DFT results

formula & symmetry & system & experiment & method & remark & result \\
\hline
hexagonal Al$_3$RhNb$_2$ & P6$_3$/mmc & - & - & PBEsol+DMFT & - & largest lasting moment of a d shell in the paramagnet 0.147 μB; largest instantaneous moment of a d shell 1.750 μB; mass enhancement of the quasiparticles 1.101 \\
(10-10)-oriented hexagonal Co$_3$Ta surface & P6$_3$/mmc & 8.8 Å thick film & - & r2SCAN meta-GGA & - & surface energy 2.54 J/m² \\
SrPt3Ga2 & P6/mmm & - & - & r2SCAN meta-GGA & doubtful & density of states within about 0.4 eV of the Fermi level 0.222 states/eV per atom \\
rhombohedral In$_2$S$_3$ & R-3c & point defect Nb$_{\mathrm{In}}$, 1 out of 12 & - & DFT (PBEsol) & doubtful & substitution energy -0.54 eV \\
(10-10)-oriented wurtzite BP surface & - & 11.0 Å thick film & - & HSE06@PBE & - & electron affinity 4.09 eV \\
monoclinic Ge$_5$Si & P2$_1$ & - & - & HSE06 hybrid DFT & - & calculated widest gap near the Fermi level 1.112 eV; calculated gap between filled and empty levels 1.112 eV \\
monoclinic ordered Ge$_{0.5}$Si$_{6.5}$C & Cm & neutral point defect C$_{\mathrm{Si}}$ (site 6 of 10), calculated in a cell of 32 atoms & - & DFT (PBEsol) & - & density of states within about 0.4 eV of the Fermi level 0.141 states/eV per atom \\
Hf4CuSi & P4/mcc & Y substituting for Hf, 1 in 16 & - & r2SCAN meta-GGA & - & density of states within about 0.4 eV of the Fermi level 0.889 states/eV per atom \\
orthorhombic ZnInScSe$_3$ & Cmcm & - & - & r2SCAN meta-GGA & doubtful & mean electron effective mass 0.79 electron masses \\
rhombohedral Fe$_7$Zr$_6$ & R-3m & - & - & DFT-LDA & doubtful: it includes the strain energy of another functional's geometry & formation energy -0.19 eV per atom \\
orthorhombic In$_3$P$_2$As & Pmn2$_1$ & - & - & TASK & - & hole mass (harmonic mean over directions) 0.195 m_e \\
monoclinic TiS$_3$ & P2$_1$/m & point defect Ir$_{\mathrm{S}}$ (site 2 of 3), 1 out of 24 & - & r2SCAN+D3(BJ)-ATM & - & substitution energy 2.88 eV \\
rhombohedral ordered Hf$_{0.5}$Zr$_{0.5}$As$_{0.5}$P$_{0.5}$ & R3m & neutral point defect P$_{\mathrm{i}}$, calculated in a cell of 28 atoms & - & DFT (PBEsol) & - & density of states within about 0.4 eV of the Fermi level 0.359 states/eV per atom \\
ferroelectric NbLiO$_3$ & - & point defect Te$_{\mathrm{Nb}}$, 25% Te doping & undoped NbLiO3 (ferroelectric, R3c): optical gap = 3.78 eV (direct, optical absorption) & AM05 & - & calculated widest gap near the Fermi level 1.942 eV; calculated gap between filled and empty levels 0.000 eV \\
monoclinic CrMo$_3$Ta$_2$N$_6$ & C2/m & - & - & r2SCAN meta-GGA & - & mean distance from Mo to its 6 nearest neighbours 2.198 Å \\
tetragonal ordered LaIr$_2$In$_{0.5}$Ga$_{1.5}$ & P-4m2 & - & - & r2SCAN+SOC & - & density of states within about 0.4 eV of the Fermi level 0.466 states/eV per atom \\